With PBEsol, we obtain for a neutral In vacancy (site 2 of 2) in a sheet of InGaTe2 (36-atom cell) (remark: doubtful) an electron work function of 5.37 eV.
Calculations on GaAl3As4 (Amm2) with PBE yield a calculated bandgap energy of 1.17 eV. In experiments on Ga0.25Al0.75As (alloy, F-43m), the band gap is 2.0 eV (300 K, indirect, Schottky barrier photoresponse).
Calculations on Ta2Se (P4/nmm, No. 129) with PBEsol yield a formation energy from the elements of -0.47 eV atom⁻¹.
Calculations on a 2D slab of 2H-tungsten ditelluride (P6_3/mmc, No. 194) (1 ML) with optB88-vdW yield an electron affinity χ of 3.78 eV.
With PBE, we obtain for MgPb2Br6 (P-31m, No. 162) a directional harmonic mean hole mass ⟨1/mh*⟩⁻¹ of 0.576 m_e.
With PBEsol, we obtain for a neutral germanium-on-silicon antisite (next to 4 Ge) in Si4CGe3 (Amm2, No. 38) (periodic cell with 32 atoms) an electronic density of states near the Fermi level (within about 0.4 eV) of 0.160 states/eV per atom.
With PBE+D3(BJ), we obtain for 1T-titanium disulfide an electronic density of states near the Fermi level (within about 0.4 eV) of 0.214 states/eV per atom.
Calculations on C substituting for N (site 2 of 4) in BaCa3Zn2N4 (Amm2) (1 in 12) with LDA (remark: doubtful: it includes the strain energy of another functional's geometry) yield a substitution energy E_sub of 3.49 eV.
Calculations on a 2D slab of romarchite (tin monoxide) (1 ML) with LDA yield a VBM depth below vacuum of 5.46 eV. As measured, SnO (P4/nmm) has an ionisation energy of 4.65 eV (film, p-type, measured in air, photoelectron spectroscopy in air).
Calculations on a neutral Al vacancy (next to 1 As and 3 Sb) in Al2AsSb (R3m) (28-atom cell) with r2SCAN yield a largest on-site spin moment of 0.117 Bohr magnetons.
Calculations on the (0001) facet of hexagonal lanthanum oxide (P-3m1, No. 164) (film thickness 12.4 Å) with r2SCAN+rVV10 yield an electron affinity χ of 1.42 eV. In the lab, La2O3 (P-3m1) shows an electron affinity of 1.9 eV.
With PET-OMat-S (machine-learned potential), we obtain for Mn2NiAuSb2 (R3m, No. 160) a V/N of 19.8 Å^3/atom.